Task: estimate the r2SCAN+rVV10 result for ScCl5 (P2/m).
Answer: shortest Cl–Cl bond length 1.99 Å and nearest-neighbour bond length d(Sc–Cl) 2.49 Å

Q: What does r2SCAN shifted to the HSE06 gap with spin–orbit coupling give for CdAtBr (P21/m)?
A: The RI (long-wavelength limit) is 2.30, the electronic contribution to the dielectric constant is 5.30, the refractive index n (λ = 589 nm) is 2.53, the birefringence in the long-wavelength limit is 0.073, the Δn(589 nm) is 0.177 and the direct optical absorption onset E_onset at 1 μm⁻¹ is 1.99 eV.

Task: estimate the r2SCAN with spin–orbit coupling result for Na2BeTe2 (No. 72).
Answer: hole-band spin splitting 0.00 meV, linear spin-splitting coefficient for holes 0.00 eV Å, conduction-band spin splitting 0.00 meV and spin-splitting coefficient αCB 0.00 eV Å

Q: What does r2SCAN give for Ba2Ag15Ga2 (No. 166)?
A: The Ga 4p PDOS per atom integrated over occupied states is 2.5 and the occupied Ga 4p band center relative to the Fermi level is -2.98 eV.

Task: estimate the r2SCAN+rVV10 result for SrCa2Ni (No. 63).
Answer: free-carrier plasma frequency 2.38 eV, RMS Fermi velocity 3.62 ×10⁵ m/s, product of resistivity and mean free path 33.4 ×10⁻¹⁶ Ω m², smallest principal plasma frequency 2.01 eV, maximum Drude plasma frequency 2.78 eV and ρλ along the most favorable axis 24.8 ×10⁻¹⁶ Ω m²

Task: estimate the r2SCAN result for La2AgAu (No. 6).
Answer: ε2 at 3 eV excluding the intraband (Drude) term 7.1 and ε2 at 5 eV excluding the intraband (Drude) term 5.4

Task: estimate the r2SCAN result for Sc3RhGaAl2Si2 (Amm2).
Answer: product of resistivity and electron mean free path along the least favourable axis 30.7 ×10⁻¹⁶ Ω m²

Task: estimate the r2SCAN result for Cr4SnGeC2 (P-6m2).
Answer: Cr 3d PDOS per atom integrated over occupied states 5.0, occupied Cr 3d band center relative to the Fermi level -2.70 eV, Sn 5s PDOS per atom integrated over occupied states 1.4, occupied Sn 5s band center relative to the Fermi level -7.84 eV, Sn 5p PDOS per atom integrated over occupied states 2.8 and occupied Sn 5p band center relative to the Fermi level -3.97 eV

Q: What does r2SCAN+U give for HgFePuO6 (No. 163)?
A: The E_f is -1.7 eV per atom.

Q: What does HSE06 give for CaCrP2O7 (No. 2)?
A: The calculated bandgap is 4.7 eV.

Q: What does r2SCAN give for Na3Zn2SbO6 (No. 12)?
A: The density of states effective mass for electrons is 0.34 m₀, the effective density of states for electrons at T = 300 K is 5.1e+18 cm⁻³, the energy of the next conduction band above the lowest one is 3.82 eV, the mh* is 3.4 m₀, the mh* (DOS) is 9.7 m₀ and the effective DOS Nv (T = 300 K) is 7.6e+20 cm⁻³.

Task: estimate the r2SCAN+rVV10 result for C6H16Cl2N2 (P21/c).
Answer: hole mass 9° off the c-axis 1.7 m₀, m* of holes at 9° from the normal to (100) 7.7 m₀ and mh* along b 11 m₀